## single Zn atom adsorbed on Co(0001)
RPBE results
d_min(adatom–Co) at the saddle point of the lowest-energy hopping path: 2.45 angstrom
vertical distance above the clean surface's outermost atom at the saddle of the minimum-barrier hop: 2.07 angstrom
net Bader charge at the saddle point of the lowest-energy hopping path: 0.17 e
unsigned Hirshfeld spin moment of the adatom in the transition state for the easiest hop: 0.04 Bohr magnetons